crystal; system; method; remark; result
InGaZnO4 (amorphous, low density, 4.75 g/cm³); "In atom (with a share of the trapped electrons; neighbours O at 2.12, 2.17 and 2.63 Å; nearest metal Zn at 2.73 Å; 2.98 Å from the defect) at interstitial H (charge -1; as a hydroxyl; nearest metals In at 2.5 Å, Zn at 2.5 Å, In at 2.8 Å, Ga at 2.9 Å and In at 3.0 Å)"; DFT-r2SCAN; "a learned potential made the glass; metals trap two of the electrons, and in HSE06 such forms are almost never as stable as charge +1"; sphere-projected s population difference for the same atom (defective minus defect-free) 0.24
(0001) plane of low quartz (α-SiO2) with a silanol number of 9.7 OH/nm² (all geminal); ordered monolayer of the silanetriol C10H7F17O3Si (O-H* + R-Si(OH)3 → O-Si(OH)2R* + H2O, R = 1H,1H,2H,2H-perfluorodecyl), packing density 2.44 molecules/nm², 1 per supercell; optB88-vdW on rev-vdW-DF2 geometries; "this kind of calculation missed its lab check; such changes were mostly too negative; the silanes aren't cross-linked"; vacuum level shift ΔE_vac on coating, excluding band bending 0.88 eV